First-principles data

| compound | symmetry | case | functional | volume [Å^3/atom] |
|---|---|---|---|---|
| Fe2CoNi | P4/mmm | at 7.5 GPa | DFT-PBEsol | 10.6 |
| AuLaSi | I41md, #109 | - | SevenNet-0 (machine-learned potential) | 23.5 |